Simulation summary

| Crystal | Symmetry | System | Method | Result |
|---|---|---|---|---|
| Mg2Cd2ZnHgTe6 | C2 | Bi substituting for Cd (site 1 of 2), 1 in 6 | r2SCAN meta-GGA | cell parameter a 6.491 Å; lattice constant b 19.43 Å; cell length c 6.531 Å; average nearest-neighbor distance at the 4-coordinate dopant site 3.049 Å; lattice volume change on a per-atom basis 2.205 % |
| Fe3Co2Pd | Cmmm, orthorhombic | - | DFT (PBE) | cell parameter a 4.023 Å; lattice constant b 11.95 Å; cell length c 3.105 Å; mass per unit volume 8.713 g/cm^3; mean nearest-neighbour (NN) spacing 2.481 Å; smallest interatomic separation 2.460 Å |
| MgCd3Se2Te2 | P3m1 | - | DFT (PBE) | cell parameter a 4.504 Å; cell length c 14.66 Å; mass per unit volume 4.993 g/cm^3; mean nearest-neighbour (NN) spacing 2.718 Å; smallest interatomic separation 2.599 Å |
| CuRh2Se4 | Fd-3m, cubic | As_Se defect, 12.5% As substitution | DFT (PBEsol) | cell parameter a 10.19 Å; average nearest-neighbor distance at the 4-coordinate dopant site 2.395 Å; lattice volume change on a per-atom basis -1.166 % |
| Na6MgO4 | P6_3mc, hexagonal | N_O defect (6-fold site), 1/16 substitution | DFT (PBE) | cell parameter a 7.712 Å; cell length c 5.915 Å; average distance from the dopant site to its nearest neighbor 2.106 Å; lattice volume change on a per-atom basis 0.998 % |
| MgHg2STe2 | P3m1, trigonal | - | r2SCAN meta-GGA | cell parameter a 4.486 Å; cell length c 10.83 Å |
| monoclinic HfO2 | P2_1/c, monoclinic | Cu_Hf defect, 1/8 substitution | DFT (PBEsol) | cell parameter a 5.090 Å; lattice constant b 5.121 Å; cell length c 5.277 Å; average nearest-neighbor distance at the 7-coordinate dopant site 2.132 Å; lattice volume change on a per-atom basis -0.909 % |
| YSc5N6 | C2/m, monoclinic | - | DFT (PBE) | cell parameter a 16.85 Å; lattice constant b 3.244 Å; cell length c 5.623 Å |